Calculations on interstitial boron in the (112)[1-10] symmetrical tilt boundary of θ-phase CuAl2 (with 1.21 solute atoms per square nanometre) with r2SCAN (remark: not checked against measurements; may include another fault beside the boundary; a lower structure may exist; the solute's site lies off the boundary plane; the functionals disagree on the sign) yield a segregation energy at the most favourable site relative to the corresponding bulk CuAl2 site, negative if bound of -0.01 eV.